At the transition-state theory on HSE06-D3(BJ)//r2SCAN+rVV10 with a ωB97M-V cluster correction level, the reaction SiHCl(g) + H* → SiH2Cl* (insertion in a surface bond) at a surface Si atom on H-covered Si(111) (1.15 nm² cell) (remark: not checked against measurements) shows a log10 of the rate of crossing the barrier in s⁻¹ (from the gas at 1 Torr, per free site, 400 °C) of 4.4, a log10 of the rate of crossing the barrier in s⁻¹ (from the gas at 1 Torr, per free site, 600 °C) of 3.8, a log10 of the rate of crossing the barrier in s⁻¹ (from the gas at 1 Torr, per free site, 800 °C) of 3.5, a log10 of the rate of crossing the barrier in s⁻¹ (from the gas at 1 Torr, per free site, 1000 °C) of 3.3, a log10 of the rate constant of crossing the barrier in s⁻¹ (from the adsorbed state, 400 °C) of 12.2 and a log10 of the rate constant of crossing the barrier in s⁻¹ (from the adsorbed state, 600 °C) of 12.3.

According to transition-state theory on ωB97M-V//r2SCAN+rVV10 with a CCSD(T) cluster correction, the etch step (*O)2SiF2 + HF(g) → (*O)SiF3 + *OH (HF breaking the Si-O back bond) on α-quartz SiO2(0001) with 9.7 geminal silanols per nm² (1.44 nm² cell) (remark: r2SCAN+rVV10 missed its lab check on barriers; a higher saddle may lie on the way) has a log10 of the rate of crossing the barrier in s⁻¹ (from the gas at 1 Torr, per free site, 25 °C) of -15.4, a log10 of the rate of crossing the barrier in s⁻¹ (from the gas at 1 Torr, per free site, 250 °C) of -7.8, a log10 of the rate of crossing the barrier in s⁻¹ (from the gas at 1 Torr, per free site, 600 °C) of -3.7, a log10 of the rate constant of crossing the barrier in s⁻¹ (from the adsorbed state, 25 °C) of -15.4, a log10 of the rate constant of crossing the barrier in s⁻¹ (from the adsorbed state, 250 °C) of -3.6 and a log10 of the rate constant of crossing the barrier in s⁻¹ (from the adsorbed state, 600 °C) of 2.7.